{"compound": "hydroxylated m-HfO2(-111) with 2.3 terminal and 2.3 bridging OH/nm²", "system": "etch step *Hf + *OH + HCl(g) → *Hf-Cl + H2O(g) (HCl turning OH into H2O), 1.31 nm² surface cell", "method": "ωB97M-V//r2SCAN+rVV10", "remark": "not checked against measurements", "pre-reaction adsorption energy, negative for a bound state [eV]": -0.59, "E_rxn at the best site found, isolated reactants to isolated products [eV]": -0.50}
{"compound": "Si(100)-(2×1), with one F on each dimer atom", "system": "etch step F2(g) → F (on a further Si) + F (on the site's neighbour Si and a further Si), with the surface's Si-Si parted (the first reaction of F2 near the C-Si back bond of (*Si)2CF2; once the site has reacted with 1 F2; C in place of the reacting Si atom), 1.18 nm² cell", "method": "HSE06-D3(BJ)//r2SCAN+rVV10", "remark": "not checked against measurements", "pre-reaction adsorption energy (negative = favorable) [eV]": -0.04, "product energy relative to the separated reactants [eV]": -5.96}
{"compound": "bare hexagonal La2O3(0001)", "system": "reaction HfCl4 → HfCl3* + Cl* (dissociative adsorption), 1.20 nm² cell", "method": "RPBE//r2SCAN+rVV10", "remark": "not checked against measurements", "adsorption energy prior to reaction, negative for binding [eV]": -0.97, "reaction energy from separated reactants to product [eV]": -0.68, "reaction energy ΔE, separated reactants → product, at the most favorable site found [eV]": -1.12}
{"compound": "otherwise H-terminated Si0.75Ge0.25(001)-(2×1), coherently strained to Si (−1.0% strain)", "system": "reaction Ge2H6(g) → GeH3* + GeH3* (dissociative adsorption) at the two atoms of one dimer (bare Si and bare Si), 2.36 nm² surface cell", "method": "RPBE//r2SCAN+rVV10", "remark": "not checked against measurements; one random arrangement of the alloy", "adsorption energy prior to reaction, negative for binding [eV]": 0.23, "reaction energy from separated reactants to product [eV]": -1.81}
{"compound": "stepped silicon (001)-(2×1) surface, rebonded SB edge structure, all other surface sites capped by H", "system": "reaction SiH2Cl2(g) → SiH2Cl* + Cl* (dissociative adsorption) at two neighbouring rebonded atoms at a step's foot (bare Ge and bare Ge), 4.73 nm² surface cell", "method": "HSE06-D3(BJ)//r2SCAN+rVV10", "remark": "not checked against measurements", "adsorption energy prior to reaction, negative for binding [eV]": -0.61, "reaction energy from separated reactants to product [eV]": -2.10}
{"compound": "α-AlF3(01-12) carrying one AlF3 adspecies", "system": "ligand transfer F* + NbCl5 → Cl* + NbFCl4, which hands Cl to the added Al atom (originally bonded to 5 F), 1.92 nm² surface cell", "method": "r2SCAN+rVV10", "remark": "not checked against measurements", "pre-reaction adsorption energy, negative for a bound state [eV]": -1.81, "ΔEr from isolated reactants to desorbed products [eV]": 0.07, "reaction energy from the separated reactants to the adsorbed products, before desorption [eV]": -1.55, "ΔE_des of the gaseous product [eV]": 1.62}
{"compound": "HfF4(100) with one added HfF4 unit", "system": "ligand transfer F* + HCl → Cl* + HF, which hands Cl to the added Hf atom (originally bonded to 6 F), 1.52 nm² surface cell", "method": "HSE06-D3(BJ)//r2SCAN+rVV10", "remark": "not checked against measurements", "pre-reaction adsorption energy, negative for a bound state [eV]": -0.58, "ΔEr from isolated reactants to desorbed products [eV]": 0.17, "reaction energy from the separated reactants to the adsorbed products, before desorption [eV]": -0.29, "ΔE_des of the gaseous product [eV]": 0.46}
{"compound": "α-cristobalite SiO2(101) with 4.9 single silanols per nm²", "system": "reaction Hf-O-H* + HfCl4 → Hf-O-HfCl3* + HCl (next cycle's ligand exchange; following O-H* + HfCl4 → O-HfCl3* + HCl and then O-HfCl3* + H2O → O-HfCl2(OH)* + HCl and then O-HfCl2(OH)* + H2O → O-HfCl(OH)2* + HCl and then O-HfCl(OH)2* + H2O → O-Hf(OH)3* + HCl; the grafted Hf is bonded to one O and one OH of the surface), 1.63 nm² cell", "method": "ωB97M-V//r2SCAN+rVV10", "remark": "not checked against measurements", "adsorption energy prior to reaction, negative for binding [eV]": -2.14, "reaction energy after desorption of the gaseous product, relative to the separated reactants [eV]": -0.78, "reaction energy from separated reactants to adsorbed products, before desorption [eV]": -0.91, "energy of desorption of the gaseous product [eV]": 0.13}
{"compound": "TiN(111), with a full layer of NH in the places of the next N", "system": "reaction N-TiCl3* + NH3 → N-TiCl2(NH2)* + HCl (co-reactant's ligand exchange; following N-H* + TiCl4 → N-TiCl3* + HCl; the grafted Ti is bonded to one N and two NH of the surface), 0.93 nm² surface cell", "method": "RPBE//r2SCAN+rVV10", "remark": "not checked against measurements", "adsorption energy prior to reaction, negative for binding [eV]": -0.27, "reaction energy after desorption of the gaseous product, relative to the separated reactants [eV]": 0.81, "energy of the separated products relative to the separated reactants, at the best site found [eV]": 0.91, "reaction energy from separated reactants to adsorbed products, before desorption [eV]": 1.00, "energy of desorption of the gaseous product [eV]": -0.20}
{"compound": "F-terminated α-Al2O3(0001) (15.3 F/nm²)", "system": "ligand transfer F* + SiHCl(CH3)2 → Cl* + SiHF(CH3)2, which hands Cl to a top Al atom (originally bonded to 3 O and 3 F), 1.37 nm² surface cell", "method": "r2SCAN+rVV10", "remark": "not checked against measurements", "pre-reaction adsorption energy, negative for a bound state [eV]": -0.28, "reaction energy with the surface in its lowest-energy configuration found, separated reactants to separated products [eV]": 0.76}
{"compound": "clean strained-Ge (001) surface (2×1, +1.5% in-plane strain)", "system": "reaction Si2H6(g) → Si2H5* + H* (dissociative adsorption) at the two atoms of one dimer (bare Ge and bare Ge), 2.64 nm² surface cell", "method": "RPBE//r2SCAN+rVV10", "remark": "not checked against measurements", "adsorption energy prior to reaction, negative for binding [eV]": 0.37, "reaction energy from separated reactants to product [eV]": -0.79}
{"compound": "AlN(0001)-(2×2):H with N adatoms", "system": "reaction NH2(g) + H* → NH3(g) (abstraction by a radical) at a surface N adatom, 1.00 nm² surface cell", "method": "rev-vdW-DF2//r2SCAN+rVV10", "remark": "not checked against measurements; the surface has already gained unpaired spins", "adsorption energy prior to reaction, negative for binding [eV]": -2.02}
{"compound": "δ-ZnCl2(100) surface", "system": "ligand transfer Cl* + Al(CH3)3 → CH3* + AlCl(CH3)2, which hands CH3 to a top Zn atom (originally bonded to 4 Cl), 1.82 nm² surface cell", "method": "ωB97M-V//r2SCAN+rVV10", "remark": "not checked against measurements", "pre-reaction adsorption energy, negative for a bound state [eV]": -0.53, "ΔEr from isolated reactants to desorbed products [eV]": 0.44, "reaction energy from the separated reactants to the adsorbed products, before desorption [eV]": -0.17, "ΔE_des of the gaseous product [eV]": 0.61, "reaction energy with the surface in its lowest-energy configuration found, separated reactants to separated products [eV]": 0.31}
{"compound": "hydroxylated monoclinic ZrO2(001), with 7.5 bridging OH per nm²", "system": "reaction O-H* + MoO2Cl2 → O-MoO2Cl* + HCl (first ligand exchange), 1.07 nm² cell", "method": "rev-vdW-DF2//r2SCAN+rVV10", "remark": "not checked against measurements", "adsorption energy prior to reaction, negative for binding [eV]": -1.66, "reaction energy after desorption of the gaseous product, relative to the separated reactants [eV]": -1.13, "reaction energy from separated reactants to adsorbed products, before desorption [eV]": -1.36, "energy of desorption of the gaseous product [eV]": 0.23}
{"compound": "H-terminated 4H-SiC(0001) (one H per surface Si atom)", "system": "etch step (*C)3SiH + H(g) → (*C)2SiH2 + *C• (H• breaking the Si-C back bond, from the Si side), 0.98 nm² surface cell", "method": "rev-vdW-DF2//r2SCAN+rVV10", "remark": "not checked against measurements; on the hexagonally stacked one of this polytype's two terraces", "pre-reaction adsorption energy (negative = favorable) [eV]": -0.07, "product energy relative to the separated reactants [eV]": 0.35}
{"compound": "bare Ir(111) facet", "system": "reaction N2H4 → NHNH2* + H* (dissociative adsorption), 1.02 nm² surface cell", "method": "rev-vdW-DF2//r2SCAN+rVV10", "remark": "not checked against measurements", "adsorption energy prior to reaction, negative for binding [eV]": -1.59, "reaction energy from separated reactants to product [eV]": -1.45, "reaction energy ΔE, separated reactants → product, at the most favorable site found [eV]": -1.82}
{"compound": "ZrF4 (β polymorph), (-111) surface", "system": "ligand transfer F* + SiCl4 → Cl* + SiFCl3, which hands Cl to a top Zr atom (originally bonded to 6 F), 1.80 nm² surface cell", "method": "ωB97M-V//r2SCAN+rVV10", "remark": "not checked against measurements", "pre-reaction adsorption energy, negative for a bound state [eV]": -0.56, "ΔEr from isolated reactants to desorbed products [eV]": -0.23, "reaction energy from the separated reactants to the adsorbed products, before desorption [eV]": -0.65, "ΔE_des of the gaseous product [eV]": 0.42}
{"compound": "OH-terminated β-Ga2O3(010) with 5.8 terminal OH/nm² plus 5.8 bridging OH/nm²", "system": "reaction O-GaMe2* + O3 → O-GaMe(OOOMe)* (oxidant's insertion; following O-H* + GaMe3 → O-GaMe2* + CH4; the grafted Ga is bonded to one O and one OH of the surface), 1.37 nm² surface cell", "method": "rev-vdW-DF2//r2SCAN+rVV10", "remark": "not checked against measurements; an electron probably moves on adsorption; the surface has already gained unpaired spins", "adsorption energy prior to reaction, negative for binding [eV]": -0.30}
{"compound": "F-terminated wurtzite ZnO(10-10) with 11.9 F/nm²", "system": "ligand transfer F* + SiCl2(CH3)2 → Cl* + SiFCl(CH3)2, which hands Cl to a top Zn atom (originally bonded to 4 F and 1 O), 1.34 nm² surface cell", "method": "ωB97M-V//r2SCAN+rVV10", "remark": "not checked against measurements; the surface is metastable, as it has a lower form", "pre-reaction adsorption energy, negative for a bound state [eV]": -0.67, "ΔEr from isolated reactants to desorbed products [eV]": -0.99, "reaction energy from the separated reactants to the adsorbed products, before desorption [eV]": -1.45, "ΔE_des of the gaseous product [eV]": 0.47}
{"compound": "Si(001)-(2×1):H surface, apart from the reacting sites", "system": "reaction Ge2H6(g) → GeH3* + GeH3* (dissociative adsorption; GeH3 goes to the Ga atom and GeH3 to the Si atom) at the two atoms of one dimer (bare Si and bare Ga), 2.36 nm² surface cell", "method": "rev-vdW-DF2//r2SCAN+rVV10", "remark": "not checked against measurements", "adsorption energy prior to reaction, negative for binding [eV]": -0.51, "reaction energy from separated reactants to product [eV]": -1.09}
{"compound": "bixbyite-structure In2O3(111) surface hydroxylated with 3.4 bridge-bonded OH per nm²", "system": "reaction O-H* + HfCl4 → O-HfCl3* + HCl (first ligand exchange), 1.78 nm² surface cell", "method": "HSE06-D3(BJ)//r2SCAN+rVV10", "remark": "not checked against measurements", "adsorption energy prior to reaction, negative for binding [eV]": -2.94, "energy of the separated products relative to the separated reactants, at the best site found [eV]": -1.50}
{"compound": "amorphous AlOF", "system": "ligand transfer F* + Sn(acac)2 → acac* + SnF(acac), which hands acac to a top Al atom (originally bonded to 4 F and 2 O), 1.39 nm² cell", "method": "HSE06-D3(BJ)//r2SCAN+rVV10", "remark": "not checked against measurements; one site of one small amorphous model; the starting site has a lower form", "pre-reaction adsorption energy, negative for a bound state [eV]": -1.95, "reaction energy from the separated reactants to the adsorbed products, before desorption [eV]": 0.25, "reaction energy with the surface in its lowest-energy configuration found, separated reactants to separated products [eV]": -1.02}
{"compound": "Si(001)-(2×1):H surface, apart from the reacting sites", "system": "reaction SiH2Cl2(g) → SiH2Cl* + Cl* (dissociative adsorption; SiH2Cl goes to the As atom and Cl to the Si atom) at the two atoms of one dimer (bare Si and bare As), 2.36 nm² surface cell", "method": "rev-vdW-DF2//r2SCAN+rVV10", "remark": "not checked against measurements", "adsorption energy prior to reaction, negative for binding [eV]": -0.30, "reaction energy from separated reactants to product [eV]": -0.37}
{"compound": "pristine NiO(100) surface", "system": "ligand transfer O* + SOCl2 → O-SOCl* + Cl*, which hands Cl to a top Ni atom (originally bonded to 5 O), 1.38 nm² surface cell", "method": "r2SCAN+rVV10", "remark": "not checked against measurements; a surface atom is also pulled from its site", "pre-reaction adsorption energy, negative for a bound state [eV]": -2.11}
{"compound": "amorphous InGaZnO4 with an areal OH density of 6.9 groups/nm²", "system": "reaction O-H* + SiMe3(NMe2) → O-SiMe3* + HNMe2 (first ligand exchange), 1.16 nm² surface cell", "method": "RPBE//r2SCAN+rVV10", "remark": "not checked against measurements; one patch of a glass that a learned potential made", "adsorption energy prior to reaction, negative for binding [eV]": 0.39, "reaction energy after desorption of the gaseous product, relative to the separated reactants [eV]": -0.51, "energy of the separated products relative to the separated reactants, at the best site found [eV]": -0.44, "reaction energy from separated reactants to adsorbed products, before desorption [eV]": -0.27, "energy of desorption of the gaseous product [eV]": -0.23}
{"compound": "beta-Si3N4 (0001) surface, 6.0 NH2/nm² + 6.0 NH/nm²", "system": "reaction N-Hf(NEtMe)3* + N2H4 → N-Hf(NEtMe)2(NHNH2)* + HNEtMe (co-reactant's ligand exchange; following N-H* + Hf(NEtMe)4 → N-Hf(NEtMe)3* + HNEtMe; the grafted Hf is bonded to one NH and one NH2 of the surface), 1.50 nm² surface cell", "method": "ωB97M-V//r2SCAN+rVV10", "remark": "not checked against measurements", "adsorption energy prior to reaction, negative for binding [eV]": -0.76, "reaction energy after desorption of the gaseous product, relative to the separated reactants [eV]": -0.11, "energy of the separated products relative to the separated reactants, at the best site found [eV]": -0.40, "reaction energy from separated reactants to adsorbed products, before desorption [eV]": -0.31, "energy of desorption of the gaseous product [eV]": 0.21}
{"compound": "LaF3 (0001)", "system": "ligand transfer F* + Hacac → acac* + HF, which hands acac to a top La atom (originally bonded to 9 F), 1.33 nm² surface cell", "method": "rev-vdW-DF2//r2SCAN+rVV10", "remark": "not checked against measurements", "pre-reaction adsorption energy, negative for a bound state [eV]": -1.06, "reaction energy with the surface in its lowest-energy configuration found, separated reactants to separated products [eV]": 0.06}